Simulation summary

Crystal & Symmetry & Case & Theory & Remark & Result \\
\hline
Ni1 Rh7 & Fm3̄m & zinc-on-nickel substitution (Zn(Ni)), 1-in-4 replacement & r²SCAN & doubtful & energy of substitution -0.80 eV \\
Co1 Ir1 O6 Pb1 & P3̄1m & - & MS1 & - & electronic density of states near the Fermi level (within about 0.4 eV) 0.587 states/eV per atom; spin polarisation near the Fermi level -15.92 %; maximum local spin moment 0.264 μB \\
Ir3Ni5Si8 & Cm & Ru substituting for Ir (6-fold site), 1 in 6 & PBEsol & - & energy of substitution 0.27 eV \\
orthorhombic GeS & Pnma & Nb substituting for Ge, 1 in 16 & r2SCAN+rVV10 & - & unit-cell parameter a 10.60 Å; lattice constant b 3.603 Å; lattice parameter c 4.347 Å; avg. dopant–NN distance (3 neighbors) 2.532 Å; relative change in mean atomic volume -2.058 % \\